Simulation summary

## aqueous [Ge(HO2)3(OH)3]²⁻, octahedral, singlet, ligand bound by 3 O, protonated at O ×3; ligand, in any protonation state: peroxide
B3LYP-D4/C-PCM with 12 explicit outer waters results
mean bond length from Ge to the ligand's O: 1.949 Å
mean bond length from Ge to hydroxide: 1.892 Å
number of hydrogen bonds donated to the outer waters: 3
number of hydrogen bonds accepted from the outer waters: 10